When C₄CaMgO₁₂Sr₂ (No. 6) is calculated with HSE03 (remark: doubtful: it includes the strain energy of another functional's geometry), the SrCaC₂O₆–SrMgC₂O₆ mixing energy (Pmc21 endmembers as reference) is -7.525 meV atom⁻¹.